{"compound": "an O vacancy with added S near the interface of amorphous SiO2 on amorphous InGaZnO4 (model 2)", "system": "1.3 Å into the amorphous InGaZnO4 from interface 2", "method": "TASK", "remark": "one site in one model; a metastable level in HSE06; the glass itself may hold the carrier; includes a wider rearrangement of the stack; its depth differs with its charge; the same calculation in HSE06 missed its lab check", "Fermi level above the amorphous InGaZnO₄ VBM at which charge states +3 and +2 have equal formation energy [eV]": 0.12, "Fermi level above the amorphous InGaZnO₄ VBM at which charge states +2 and +1 have equal formation energy [eV]": 1.85}
{"compound": "V_O complex with 2 N replacing 2 neighboring O, near the a-Al₂O₃/a-InGaZnO₄ interface", "system": "z = 0.2 Å into amorphous InGaZnO₄, with z = 0 at interface 1", "method": "TASK", "remark": "one site in one model; includes a wider rearrangement of the stack; an unsure charge correction; the same calculation in HSE06 missed its lab check", "Fermi level above the amorphous InGaZnO₄ VBM at which charge states +4 and 0 have equal formation energy [eV]": 1.75}
{"compound": "vacant O site near the boundary between non-crystalline HfO₂ and non-crystalline InGaZnO₄", "system": "layer: amorphous InGaZnO₄, distance from interface 1: 2.4 Å, bonded atoms: 1 Ga + 2 In + 1 Zn", "method": "TASK", "remark": "one site in one model; the glass itself may hold the carrier; includes a wider rearrangement of the stack; not converged with the cell's size; a lower structure may be missing; the same calculation in HSE06 missed its lab check", "Fermi level above the amorphous InGaZnO₄ VBM at which charge states +2 and 0 have equal formation energy [eV]": 2.11}